Compound, Space group, System, Theory, S at carrier concentration 1e+18 cm⁻³ and T = 300 K [uV/K], S at carrier concentration 1e+19 cm⁻³ and T = 300 K [uV/K], S at carrier concentration 1e+20 cm⁻³ and T = 300 K [uV/K]
CsNa3Li12Ge4O16, No. 87, electron transport, r2SCAN+SOC, -405, -214, -69